{"formula": "TiRhPdCu", "sg": "F-43m", "xc": "DFT-r2SCAN", "nearest neighbours (Rh–Cu) [Å]": 2.62, "nearest neighbours (Ti–Pd) [Å]": 2.62, "nearest neighbours (Ti–Rh) [Å]": 2.62}
{"formula": "Sc6O5", "sg": "C2/m", "xc": "DFT-r2SCAN", "elastic constant (C46) [GPa]": -9.5}
{"formula": "Zr3Mn2In3", "sg": "P-62m", "xc": "DFT-r2SCAN", "electrons per atom (filled shells, In 5p)": 2.3, "band centre from the Fermi level (filled shells, In 5p) [eV]": -2.68}
{"formula": "Pm2MgTiO6", "sg": "P21/c", "xc": "r²SCAN shifted to the HSE06 gap", "remark": "4f levels left out", "onset of direct absorption at 1 per μm [eV]": 5.17, "computed onset above band gap [eV]": 0.14, "onset of direct absorption at 10 per μm [eV]": 5.31, "direct absorption at 589 nm [per μm]": 0.00, "efficiency of an ideal solar cell 0.5 μm thick by direct absorption [%]": 0.0}
{"formula": "BaUNpS6", "sg": "P-31c", "xc": "r²SCAN+rVV10", "distance to the next valence band of its spin [eV]": 0.00}
{"formula": "Ag4GeTe4", "sg": "Cmcm", "xc": "r²SCAN+rVV10", "computed band gap with spin-orbit coupling [eV]": 0.00}
{"formula": "Zn2Ga8Sn", "sg": "Cmmm", "xc": "DFT-r2SCAN", "resistivity times mean free path along worst axis [×10⁻¹⁶ Ω m²]": 14.5}
{"formula": "SrCaAuSn", "sg": "F-43m", "xc": "DFT-r2SCAN", "unscreened plasma energy of free electrons [eV]": 4.46, "lowest plasmon [eV]": 11.13, "plasmonic quality −ε1/ε2 at 633 nm": 0.25, "sunlight absorbed by an opaque piece [%]": 43, "daylight through a 10 nm film [%]": 35, "mean interband ε2 from 800 to 2500 nm": 18}
{"formula": "C14H12O2Se", "sg": "C2/c", "xc": "r²SCAN+rVV10", "hole mass (at 5° from a) [m_e]": 4.9, "hole mass (along b) [m_e]": 6.3, "hole mass (at 5° from the normal to the ab plane) [m_e]": 12}
{"formula": "SrGa2NpBr8", "sg": "P2/m", "xc": "r²SCAN+rVV10", "electron density of states mass [m_e]": 15, "effective density of conduction states at 300 K [per cm³]": 1.4e+21, "distance to the next conduction band of its spin [eV]": 0.00, "hole mass [m_e]": 2.7, "hole density of states mass [m_e]": 3.2, "effective density of valence states at 300 K [per cm³]": 1.4e+20}
{"formula": "Mg3Ga4Al", "sg": "Pmma", "xc": "DFT-r2SCAN", "elastic constant (C44) [GPa]": 17.1, "elastic constant (C55) [GPa]": 13.3, "elastic constant (C66) [GPa]": 16.4}
{"formula": "CdSiSb2", "sg": "I-42d", "xc": "r²SCAN+rVV10", "mean Bader basin volume (Cd) [Å³]": 25.7, "mean Bader basin volume (Si) [Å³]": 21.9, "mean Bader basin volume (Sb) [Å³]": 36.0}
{"formula": "TlInF2", "sg": "P4mm", "xc": "r²SCAN+rVV10 shifted to the HSE06 gap", "refractive index at 589 nm (across c)": 3.13, "refractive index at 589 nm (along c)": 2.45}
{"formula": "Sr3CaCu", "sg": "Pm-3m", "xc": "DFT-r2SCAN", "interband ε2 (0.5 eV)": 35, "interband ε2 (0.75 eV)": 34, "interband ε2 (1 eV)": 25, "interband ε2 (1.25 eV)": 18, "interband ε2 (1.5 eV)": 14, "interband ε2 (2 eV)": 4.8}
{"formula": "YScTeSe", "sg": "R3m", "xc": "DFT-r2SCAN", "wavelength (dip in reflectance) [nm]": 440, "reflectance (dip in reflectance) [%]": 23}
{"formula": "K2PbThS4", "sg": "P2/m", "xc": "r²SCAN+rVV10", "volume [Å³/atom]": 28.1}
{"formula": "Rb3BAsP", "sg": "Cc", "xc": "r²SCAN+rVV10", "mean Bader charge (Rb) [e]": 0.77, "mean Bader charge (B) [e]": -0.74, "mean Bader charge (As) [e]": -1.03, "mean Bader charge (P) [e]": -0.54}
{"formula": "SrAg2SiTe4", "sg": "I222", "xc": "r²SCAN+rVV10", "bulk modulus [GPa]": 34}
{"formula": "C12H11Cl2N5O2", "sg": "P-1", "xc": "r²SCAN+rVV10", "volume [Å³/atom]": 10.5}
{"formula": "Rb2NaNpCl6", "sg": "P21/c", "xc": "r²SCAN+rVV10 shifted to the HSE06 gap", "refractive index at 589 nm (at 12° from a)": 1.64, "refractive index at 589 nm (at 47° from c)": 1.65, "refractive index at 589 nm (along b)": 1.66}
{"formula": "Cs3NaIrO6", "sg": "R-3c", "xc": "DFT-r2SCAN", "shear modulus [GPa]": 17.1, "Young's modulus [GPa]": 44.5, "Poisson ratio": 0.30, "density [g/cm³]": 5.47, "hydrostatic bulk modulus [GPa]": 37.6, "universal anisotropy index": 0.46}
{"formula": "Ni2Pd", "sg": "I4/mmm", "xc": "DFT-r2SCAN", "mean interband ε2 from 800 to 2500 nm": 47}
{"formula": "KNa2Sn2I7", "sg": "Imm2", "xc": "r²SCAN+rVV10", "band centre from the valence band top (filled shells, I 5p) [eV]": -2.53}
{"formula": "Rb2KUCl8", "sg": "P2/m", "xc": "r²SCAN+U", "computed least direct gap [eV]": 1.04, "computed band gap with spin-orbit coupling [eV]": 0.87}